HSE06 on r2SCAN geometries gives an O atom (bonded to 4 In; 3.00 Å from the defect) at an O vacancy holding one H (charge -1; as H on metal; the missing O was bonded to 3 In; nearest metals In at 1.9 Å, In at 2.0 Å, In at 3.4 Å, In at 3.5 Å and Zn at 3.5 Å) in amorphous oxide of In and Zn in the atomic ratio 5:1 (remark: such values missed their lab check; a learned potential made the glass; it may ionize in a larger cell; metals trap two of the electrons, and in HSE06 such forms are almost never as stable as charge +1) an oxygen-17 quadrupolar coupling C_Q of -2.74 MHz.
HSE06 on r2SCAN geometries gives an O atom (bonded to 1 In and 2 Ga at 1.82 to 2.10 Å) (the higher in coupling of 2 such) in amorphous In-Ga-Zn oxide (In:Ga:Zn = 1:4:1) (defect-free, quenched sample 4) (remark: such values missed their lab check; a learned potential made the glass) an oxygen-17 quadrupolar coupling C_Q of 6.38 MHz.
r2SCAN gives an O atom (bonded to 1 In, 1 Ga and 1 Zn; 3.28 Å from the defect) at an O vacancy holding two H (charge +2; as one H on metal and a hydroxyl; the missing O was bonded to 1 In, 1 Ga and 1 Zn; nearest metals Zn at 1.9 Å, Ga at 1.9 Å, In at 2.3 Å, Ga at 3.3 Å and In at 3.7 Å) in amorphous In-Ga-Zn-O (In:Ga:Zn = 3:2:1) (remark: such values missed their lab check; a learned potential made the glass) an oxygen-17 quadrupolar coupling C_Q of -3.47 MHz and a quadrupolar asymmetry parameter η_Q of 0.73.
HSE06 on r2SCAN geometries predicts that an O atom (bonded to 2 Ga and 1 Zn; 3.21 Å from the defect) at interstitial H (charge -1; as H on metal; nearest metals Ga at 1.7 Å, Ga at 1.8 Å, Ga at 2.8 Å, Ga at 3.0 Å and Ga at 3.6 Å) in amorphous oxide of Ga and Zn in the atomic ratio 5:1 (remark: such values missed their lab check; a learned potential made the glass; usually not the lowest form at this charge; includes a lasting rearrangement of the glass) has an oxygen-17 quadrupolar coupling C_Q of 6.43 MHz.
HSE06 on r2SCAN geometries predicts that an O atom (bonded to 3 In and 1 Ga at 1.80 to 2.52 Å) in amorphous InGaZnO4 quenched at 3 K/ps (sample 6, generated by quenching, no defect introduced) (remark: such values missed their lab check; a learned potential made the glass; the sign means little, as η is near 1) has an oxygen-17 quadrupolar coupling C_Q of -2.40 MHz.
LAK on r2SCAN geometries gives an O atom (bonded to 2 In and 1 Ga; 3.61 Å from the defect) at interstitial H (charge -1; as H on metal; nearest metals Ga at 1.7 Å, In at 1.9 Å, In at 2.9 Å, In at 3.2 Å and Ga at 3.6 Å) in amorphous oxide of In and Ga in the atomic ratio 2:1 (remark: such values missed their lab check; a learned potential made the glass; usually not the lowest form at this charge) an oxygen-17 quadrupolar coupling C_Q of 5.10 MHz.
HSE06 on r2SCAN geometries gives an O atom (bonded to 1 In and 2 Ga; 3.23 Å from the defect) at interstitial H (charge +1; as a hydroxyl; nearest metals Zn at 2.4 Å, Ga at 2.5 Å, In at 2.7 Å, Zn at 2.8 Å and Zn at 2.9 Å) in amorphous In-Ga-Zn-O (In:Ga:Zn = 1:2:1) (remark: such values missed their lab check; a learned potential made the glass) an oxygen-17 quadrupolar coupling C_Q of 5.06 MHz.
HSE06 on r2SCAN geometries predicts that an O atom (neighbours Zn at 1.89 Å (which has 4 O), Zn at 1.90 Å (4 O), In at 2.19 Å (5 O); 3.12 Å from the defect) at an O vacancy (charge 0; the missing O was bonded to 2 In and 2 Zn; nearest metals Zn at 1.5 Å, Zn at 1.6 Å, In at 2.3 Å, In at 2.6 Å and Zn at 2.9 Å) in amorphous oxide of In and Zn in the atomic ratio 1:2 (remark: such values missed their lab check; a learned potential made the glass) has an oxygen-17 quadrupolar coupling C_Q of 3.94 MHz and a quadrupolar asymmetry parameter η_Q of 0.01.
HSE06 on r2SCAN geometries predicts that an O atom (bonded to 2 Ga; 2.33 Å from the defect) at an O vacancy with one H 2.5 Å away (charge -1; as H on metal; the missing O was bonded to 3 In; the metals nearest to the vacant site are In at 1.6 Å, In at 1.9 Å, In at 2.2 Å, Ga at 3.2 Å and In at 3.5 Å) in amorphous oxide of In and Ga in the atomic ratio 1:1 (remark: such values missed their lab check; a learned potential made the glass; metals trap two of the electrons, and in HSE06 such forms are almost never as stable as charge +1) has an oxygen-17 quadrupolar coupling C_Q of -6.35 MHz.
r2SCAN gives an O atom (bonded to 4 Zn; 2.91 Å from the defect) at an O vacancy holding two H (charge 0; as two H on metals; the missing O was bonded to 4 Zn; nearest metals Zn at 1.6 Å, Zn at 1.8 Å, Zn at 2.3 Å, Zn at 2.6 Å and Zn at 3.4 Å) in amorphous oxide of Ga and Zn in the atomic ratio 1:2 (remark: such values missed their lab check; a learned potential made the glass) an oxygen-17 quadrupolar coupling C_Q of 1.80 MHz and a quadrupolar asymmetry parameter η_Q of 0.65.
r2SCAN predicts that an O atom (bonded to 3 Ga; to 1 In and 2 Ga without the defect; 3.91 Å from the defect) at an O vacancy holding one H (charge -1; as H on metal; the missing O was bonded to 3 In and 1 Ga; nearest metals Ga at 1.8 Å, In at 2.2 Å, In at 2.4 Å, In at 2.7 Å and Ga at 2.8 Å) in amorphous In-Ga oxide (In:Ga = 1:2) (remark: such values missed their lab check; a learned potential made the glass; metals trap two of the electrons, and in HSE06 such forms are almost never as stable as charge +1; includes a lasting rearrangement of the glass) has an oxygen-17 quadrupolar coupling C_Q of 5.67 MHz and a quadrupolar asymmetry parameter η_Q of 0.45.
HSE06 on r2SCAN geometries gives an O atom (bonded to 1 In and 2 Ga at 1.80 to 2.19 Å) in amorphous In-Ga-Zn oxide (In:Ga:Zn = 2:3:1) (defect-free, quenched sample 4) (remark: such values missed their lab check; a learned potential made the glass) an oxygen-17 quadrupolar coupling C_Q of 5.79 MHz.
HSE06 on r2SCAN geometries gives an O atom (bonded to 2 Ga and 1 Zn at 1.83 to 1.99 Å) (the lower in coupling of 2 such) in amorphous oxide of Ga and Zn in the atomic ratio 2:1 (sample 4, generated by quenching, no defect introduced) (remark: such values missed their lab check; a learned potential made the glass) an oxygen-17 quadrupolar coupling C_Q of 4.65 MHz.
LAK on r2SCAN geometries gives an O atom (neighbours Ga at 1.87 Å (which has 4 O), Ga at 1.88 Å (4 O), Ga at 1.97 Å (4 O); 1.99 Å from the defect) at an O vacancy (charge +2; the missing O was bonded to 1 In and 2 Ga; nearest metals Ga at 2.1 Å, Ga at 2.3 Å, In at 2.4 Å, Ga at 3.1 Å and Ga at 3.2 Å) in amorphous In-Ga oxide (In:Ga = 1:5) (remark: such values missed their lab check; a learned potential made the glass; includes a lasting rearrangement of the glass) an oxygen-17 quadrupolar coupling C_Q of 3.91 MHz and a quadrupolar asymmetry parameter η_Q of 0.44.
r2SCAN gives an O atom (bonded to 4 In at 2.16 to 2.36 Å) in amorphous oxide of In and Zn in the atomic ratio 2:1 (sample 6, generated by quenching, no defect introduced) (remark: such values missed their lab check; a learned potential made the glass) an oxygen-17 quadrupolar coupling C_Q of -2.08 MHz and a quadrupolar asymmetry parameter η_Q of 0.30.
r2SCAN predicts that an O atom (bonded to 2 In and 1 Ga at 1.96 to 2.13 Å) in amorphous oxide of In and Ga in the atomic ratio 3:1 (sample 8, generated by quenching, no defect introduced) (remark: such values missed their lab check; a learned potential made the glass) has an oxygen-17 quadrupolar coupling C_Q of 4.86 MHz and a quadrupolar asymmetry parameter η_Q of 0.78.
r2SCAN gives an O atom (bonded to 3 Ga; 2.88 Å from the defect) at an O vacancy (charge +2; the missing O was bonded to 3 Ga; nearest metals Ga at 1.9 Å, Ga at 1.9 Å, Ga at 2.0 Å, Ga at 3.1 Å and Ga at 3.2 Å) in amorphous Ga2O3 (remark: such values missed their lab check; a learned potential made the glass) an oxygen-17 quadrupolar coupling C_Q of 5.63 MHz and a quadrupolar asymmetry parameter η_Q of 0.33.